| formula | symmetry | system | functional | result |
|---|---|---|---|---|
| WTeO6 | R-3 | +3% (0001) biaxial strain, out-of-plane dimension fixed | GGA-PBE | wavenumber of the lowest-lying optical phonon at the Brillouin zone centre (negative if imaginary) 116.9 cm^-1; average ε_∞ 5.996; mean long-wavelength refractive index 2.449 |
| Sn2GeS3 | P-3m1 | - | MACE-MPA-0 (machine-learned potential) | wavenumber of the lowest-lying optical phonon at the Brillouin zone centre (negative if imaginary) -52.24 cm^-1 |
| AlGa3As4 | P-4m2 | +2% (001) biaxial strain, out-of-plane dimension fixed | GFN1-xTB (tight binding) | wavenumber of the lowest-lying optical phonon at the Brillouin zone centre (negative if imaginary) 56.36 cm^-1 |
| Ti2NBr | P-6m2 | - | GGA-PBE | wavenumber of the lowest-lying optical phonon at the Brillouin zone centre (negative if imaginary) 142.9 cm^-1 |
| HfZrGe2O8 | I-4m2 | - | SevenNet-0+D3(BJ) (machine-learned potential) | wavenumber of the lowest-lying optical phonon at the Brillouin zone centre (negative if imaginary) 93.75 cm^-1 |
| magnesium germanium nitride | R3m | ε_biax = +0.75% in the (0001) plane | GGA-PBEsol | wavenumber of the lowest-lying optical phonon at the Brillouin zone centre (negative if imaginary) 153.3 cm^-1 |
| InBN2 | P-4m2 | uniaxial [110] strain of +1.5%, laterally clamped | LDA | wavenumber of the lowest-lying optical phonon at the Brillouin zone centre (negative if imaginary) 252.3 cm^-1 |
| Al3CuLa | I4mm | keeping the LaAuAl3 lattice | GGA-PBE | wavenumber of the lowest-lying optical phonon at the Brillouin zone centre (negative if imaginary) 93.84 cm^-1 |